Calculated properties

I1 Na1 (Fm-3m), under an applied pressure of 4 GPa / LDA / calculated electronic band gap 4.12 eV; vs expt.: I1 Na1 (Fm-3m) at ambient pressure: band gap = 5.9 eV (300 K, Tl-activated scintillator)
GeSi5 (P3m1) / HSE06 / calculated electronic band gap 1.11 eV